{"formula": "Ga₂NiLa(131) surface", "sg": "Cmcm, No. 63", "xc": "RPBE", "remark": "on (131), nearest to Ga", "RPBE activation energy for N₂ dissociation from the gas phase [eV]": 0.93, "dissociation barrier of adsorbed N₂ (RPBE) [eV]": 1.29, "RPBE energy of the N₂ dissociation transition state relative to the gas-phase molecule and clean surface [eV]": 0.93}
{"formula": "PbRu₂Th₂(010) surface", "sg": "Cmmm, No. 65", "xc": "RPBE", "remark": "on the Th side of (010), nearest to Ru", "RPBE activation energy for N₂ dissociation from the gas phase [eV]": 1.08, "RPBE energy of the N₂ dissociation transition state relative to the gas-phase molecule and clean surface [eV]": 1.08, "final-state energy E_FS for N₂ dissociation (adjacent fragments, RPBE) [eV]": -0.55}
{"formula": "Ru₂ThGeP(001) surface", "sg": "I4mm, No. 107", "xc": "RPBE", "remark": "on the Th side of (001), nearest to P and Th", "RPBE activation energy for N₂ dissociation from the gas phase [eV]": 0.15, "dissociation barrier of adsorbed N₂ (RPBE) [eV]": 0.55, "RPBE energy of the N₂ dissociation transition state relative to the gas-phase molecule and clean surface [eV]": 0.15, "final-state energy E_FS for N₂ dissociation (adjacent fragments, RPBE) [eV]": -1.46}
{"formula": "CaPdAl2", "sg": "Cmcm", "case": "(010) surface", "xc": "RPBE", "remark": "on (010), nearest to Al", "RPBE activation energy for N₂ dissociation from the gas phase [eV]": 0.85, "dissociation barrier of adsorbed N₂ (RPBE) [eV]": 1.02, "RPBE energy of the N₂ dissociation transition state relative to the gas-phase molecule and clean surface [eV]": 0.85, "final-state energy E_FS for N₂ dissociation (adjacent fragments, RPBE) [eV]": 0.30}
{"formula": "InRhLa(112̄1) surface", "sg": "P6̄2m, No. 189", "xc": "RPBE", "remark": "on the LaRh side of (11−21), nearest to Rh", "RPBE activation energy for N₂ dissociation from the gas phase [eV]": 1.21, "RPBE energy of the N₂ dissociation transition state relative to the gas-phase molecule and clean surface [eV]": 1.21, "final-state energy E_FS for N₂ dissociation (adjacent fragments, RPBE) [eV]": -0.02}
{"formula": "Cu₂Ca₃Li₃P₂(0001) surface", "sg": "R3m, No. 160", "xc": "RPBE", "RPBE activation energy for N₂ dissociation from the gas phase [eV]": 1.93, "dissociation barrier of adsorbed N₂ (RPBE) [eV]": 2.04, "RPBE energy of the N₂ dissociation transition state relative to the gas-phase molecule and clean surface [eV]": 1.93, "ΔE_ads of undissociated N₂ at the RPBE level [eV]": -0.12, "final-state energy E_FS for N₂ dissociation (adjacent fragments, RPBE) [eV]": 0.53}
{"formula": "full-Heusler FeCo₂Ge(210) surface", "xc": "RPBE", "RPBE activation energy for N₂ dissociation from the gas phase [eV]": 1.34, "dissociation barrier of adsorbed N₂ (RPBE) [eV]": 1.82, "RPBE energy of the N₂ dissociation transition state relative to the gas-phase molecule and clean surface [eV]": 1.34, "ΔE_ads of undissociated N₂ at the RPBE level [eV]": -0.47, "final-state energy E_FS for N₂ dissociation (adjacent fragments, RPBE) [eV]": 0.63}